| formula | symmetry | theory | mean bond length between the Ni site and its 12 nearest neighbours [Å] |
|---|---|---|---|
| Ni6AgCu | C2/m | PBEsol | 2.517 |
| MnCo4Ni | P2/m | r2SCAN | 2.526 |
| monoclinic Sn2NiCu3Ag2 | Pm | r2SCAN | 2.760 |
| monoclinic In2Ni4Au3 | C2/m | PBEsol | 2.752 |
| monoclinic Co6Rh3NiRu4 | Pm | PBEsol | 2.586 |